Relaxed structures from a DFT study of Ru(cyclo[CCHCHCHCHCH]) adsorbed on Al/Ru-terminated RuAl(110)

They can include metastable forms and reference structures, such as a clean host or a free molecule. Learned potentials proposed many of the starting structures, and made any amorphous part.

A slab (Al32C6H5Ru33), relaxed in rev-vdW-DF2 with the first 32 atoms held:
76
Lattice="10.3674 0 0 -3.4558 9.7744 0 0 0 25" pbc="T T F"
Ru 0.864 1.222 6
Al 3.456 1.222 6
Ru 6.048 1.222 6
Al 8.639 1.222 6
Al 0 3.665 6
Ru 2.592 3.665 6
Al 5.184 3.665 6
Ru 7.776 3.665 6
Ru -0.864 6.109 6
Al 1.728 6.109 6
Ru 4.32 6.109 6
Al 6.912 6.109 6
Al -1.728 8.553 6
Ru 0.864 8.553 6
Al 3.456 8.553 6
Ru 6.048 8.553 6
Al 0 0 8.116
Ru 2.592 0 8.116
Al 5.184 0 8.116
Ru 7.776 0 8.116
Ru -0.864 2.444 8.116
Al 1.728 2.444 8.116
Ru 4.32 2.444 8.116
Al 6.912 2.444 8.116
Al -1.728 4.887 8.116
Ru 0.864 4.887 8.116
Al 3.456 4.887 8.116
Ru 6.048 4.887 8.116
Ru -2.592 7.331 8.116
Al 0 7.331 8.116
Ru 2.592 7.331 8.116
Al 5.184 7.331 8.116
Ru 0.872 1.204 10.192
Ru 6.038 1.228 10.227
Al 8.644 1.216 10.223
Al -0.011 3.645 10.169
Ru 2.597 3.654 10.248
Ru 7.777 3.671 10.209
Ru -0.857 6.117 10.227
Al 1.727 6.108 10.21
Ru 4.317 6.12 10.221
Al 6.911 6.088 10.228
Ru 0.853 8.54 10.216
Ru 6.06 8.544 10.2
Al -1.731 8.551 10.198
Al 3.462 8.573 10.167
Al 3.478 1.23 10.257
Al 5.203 3.663 10.282
Al 3.54 4.85 12.222
Al 10.299 0.035 12.342
Al 1.744 2.415 12.297
Al 6.981 2.394 12.262
Ru -0.825 2.484 12.295
Al 8.622 4.922 12.328
Al 5.214 7.293 12.317
Ru -2.601 7.376 12.294
Ru -0.94 9.745 12.302
Ru 4.289 9.701 12.291
Al 1.666 9.757 12.299
Ru 0.824 4.868 12.356
Al -0.02 7.344 12.359
Ru 2.607 7.372 12.367
Ru 6.089 4.866 12.489
Ru 4.367 2.388 12.585
Ru 2.151 5.799 14.106
C 5.781 2.68 14.479
C 3.671 4.615 14.48
C 5.071 5.066 14.525
C 3.409 3.182 14.558
C 6.129 4.105 14.562
H 6.595 1.971 14.684
C 4.452 2.224 14.74
H 2.388 2.872 14.799
H 5.256 6.063 14.926
H 7.067 4.36 15.06
H 4.246 1.239 15.161

A slab (Al32C6H5Ru33), relaxed in rev-vdW-DF2 with the first 32 atoms held:
76
Lattice="10.3674 0 0 -3.4558 9.7744 0 0 0 25" pbc="T T F"
Ru 0.864 1.222 6
Al 3.456 1.222 6
Ru 6.048 1.222 6
Al 8.639 1.222 6
Al 0 3.665 6
Ru 2.592 3.665 6
Al 5.184 3.665 6
Ru 7.776 3.665 6
Ru -0.864 6.109 6
Al 1.728 6.109 6
Ru 4.32 6.109 6
Al 6.912 6.109 6
Al -1.728 8.553 6
Ru 0.864 8.553 6
Al 3.456 8.553 6
Ru 6.048 8.553 6
Al 0 0 8.116
Ru 2.592 0 8.116
Al 5.184 0 8.116
Ru 7.776 0 8.116
Ru -0.864 2.444 8.116
Al 1.728 2.444 8.116
Ru 4.32 2.444 8.116
Al 6.912 2.444 8.116
Al -1.728 4.887 8.116
Ru 0.864 4.887 8.116
Al 3.456 4.887 8.116
Ru 6.048 4.887 8.116
Ru -2.592 7.331 8.116
Al 0 7.331 8.116
Ru 2.592 7.331 8.116
Al 5.184 7.331 8.116
Ru 0.851 1.224 10.248
Al 3.454 1.222 10.21
Ru 6.039 1.208 10.217
Ru 2.602 3.668 10.221
Al 5.2 3.679 10.167
Ru 7.785 3.66 10.227
Ru -0.859 6.114 10.209
Al 1.708 6.103 10.227
Ru 4.307 6.119 10.2
Al 6.904 6.113 10.223
Al -1.743 8.537 10.169
Ru 0.869 8.563 10.227
Al 3.456 8.551 10.199
Ru 6.028 8.557 10.193
Al 8.64 1.248 10.258
Al -0.01 3.684 10.284
Al 1.665 2.512 12.221
Al 10.331 0.012 12.299
Al 6.917 2.382 12.301
Ru 5.988 4.835 12.291
Al 3.411 4.905 12.317
Al 8.568 4.941 12.261
Al 0.038 7.329 12.327
Ru 2.638 7.341 12.293
Al 5.239 7.281 12.341
Ru -2.568 7.386 12.295
Ru 4.316 9.696 12.304
Ru 4.353 2.473 12.366
Ru -0.872 9.733 12.357
Al 1.745 9.762 12.359
Ru 0.834 4.924 12.488
Ru 9.435 2.478 12.588
Ru 3.021 1.521 14.106
C 1.401 2.566 14.48
C -1.112 3.936 14.479
C 1.373 4.036 14.524
C 0.129 1.852 14.565
C 0.123 4.726 14.566
C 9.253 2.531 14.742
H 8.322 4.479 14.678
H 0.167 0.788 14.812
H 2.259 4.536 14.918
H 0.061 5.696 15.064
H 8.386 2.021 15.166

A slab (Al32C6H5Ru33), relaxed in rev-vdW-DF2 with the first 32 atoms held:
76
Lattice="10.3674 0 0 -3.4558 9.7744 0 0 0 25" pbc="T T F"
Ru 0.864 1.222 6
Al 3.456 1.222 6
Ru 6.048 1.222 6
Al 8.639 1.222 6
Al 0 3.665 6
Ru 2.592 3.665 6
Al 5.184 3.665 6
Ru 7.776 3.665 6
Ru -0.864 6.109 6
Al 1.728 6.109 6
Ru 4.32 6.109 6
Al 6.912 6.109 6
Al -1.728 8.553 6
Ru 0.864 8.553 6
Al 3.456 8.553 6
Ru 6.048 8.553 6
Al 0 0 8.116
Ru 2.592 0 8.116
Al 5.184 0 8.116
Ru 7.776 0 8.116
Ru -0.864 2.444 8.116
Al 1.728 2.444 8.116
Ru 4.32 2.444 8.116
Al 6.912 2.444 8.116
Al -1.728 4.887 8.116
Ru 0.864 4.887 8.116
Al 3.456 4.887 8.116
Ru 6.048 4.887 8.116
Ru -2.592 7.331 8.116
Al 0 7.331 8.116
Ru 2.592 7.331 8.116
Al 5.184 7.331 8.116
Ru 0.887 1.212 10.22
Ru 6.065 1.208 10.206
Al 8.663 1.223 10.215
Al 3.477 1.251 10.19
Al 5.162 3.635 10.193
Al -0.023 3.652 10.214
Ru 2.575 3.677 10.216
Ru 7.747 3.653 10.184
Al 1.734 6.134 10.213
Ru 4.337 6.089 10.22
Al 6.923 6.117 10.228
Al -1.732 8.539 10.227
Al 3.461 8.53 10.216
Ru 6.053 8.549 10.23
Ru 0.864 8.581 10.189
Ru -0.863 6.109 10.264
Al 5.201 -0.001 12.335
Ru 7.774 0.004 12.292
Ru 2.591 0.128 12.261
Ru 4.314 2.441 12.322
Al 6.91 2.429 12.332
Ru 9.506 2.422 12.325
Ru 5.923 4.849 12.262
Al 8.477 4.781 12.279
Ru 2.611 7.33 12.324
Al 0.041 7.512 12.298
Al 1.695 2.54 12.355
Al 3.355 4.881 12.357
Ru 0.737 4.98 12.386
Al 5.204 7.335 12.361
Al -3.447 9.752 12.362
Ru -2.573 7.315 12.452
Ru -0.585 5.871 14.186
C -2.346 7.119 14.51
H 6.826 5.287 14.724
H -0.988 8.823 14.8
C 7.704 5.833 15.092
C -1.237 7.811 15.135
C -1.796 5.181 16.003
C -0.369 7.167 16.055
H 8.365 4.15 16.295
C -0.608 5.823 16.448
H 0.534 7.681 16.388
H 0.092 5.304 17.103
